F-43m InSb containing 9.0×10²⁰ cm⁻³ of Sn_In defects (6.25% of In sites), ordered array of neutral impurities with -43m local symmetry, at the pure host's r2SCAN+rVV10 lattice parameters | r2SCAN (remark: not checked against measurements) | avg. NN bond length at the Sn atom 2.867 Å | magnitude of the Sn off-centring from the lattice site 0.00 Å | average first-shell distance around the replaced atom in the undoped lattice 2.824 Å
MgZnO2 (Pmc21) with Sn on 6.25% of the Zn sites (1.3×10²¹ cm⁻³), ordered alloy, periodic array of neutral dopants, at the undoped r2SCAN lattice, site symmetry m | r2SCAN (remark: not checked against measurements) | avg. NN bond length at the Sn atom 2.268 Å | length of the shortest bond to tin 2.117 Å | largest distance from Sn to a nearest neighbor 2.694 Å | magnitude of the Sn off-centring from the lattice site 0.12 Å | average first-shell distance around the replaced atom in the undoped lattice 1.982 Å